First-principles data

crystal & system & method & result \\
\hline
reactant complex of the gas-phase protolysis Cu(iPr-amd) + (CH3)3CNH2 → Cu((CH3)3CNH) + HiPr-amd & singlet; HiPr-amd: N,N'-diisopropylacetamidine, iPr-amd: N,N'-diisopropylacetamidinate & ωB97X-D3(BJ) & length of the Cu–N bond that is cleaved in the reaction 1.88 Å; Cu–N Mayer BO (bond cleaved in the reaction) 0.78; length of the H–N bond that is cleaved in the reaction 1.02 Å; H–N Mayer BO (bond cleaved in the reaction) 0.95; Cu-N bond distance (bond that forms during the reaction) 1.95 Å; Mayer bond index of the Cu-N bond that the reaction creates 0.53 \\
reactant complex of the gas-phase ligand exchange Cu(iPr-amd) + SiH(CH3)3 → CuH + Si(CH3)3(N(C(CH3)(NCH(CH3)2))(CH(CH3)2)) & singlet; iPr-amd: N,N'-diisopropylacetamidinate & ωB97X-D3(BJ) & length of the Cu–N bond that is cleaved in the reaction 2.02 Å; Cu–N Mayer BO (bond cleaved in the reaction) 0.96; length of the Si–H bond that is cleaved in the reaction 1.61 Å; Si–H Mayer BO (bond cleaved in the reaction) 0.49; Cu-H bond distance (bond that forms during the reaction) 1.55 Å; Mayer bond index of the Cu-H bond that the reaction creates 0.44 \\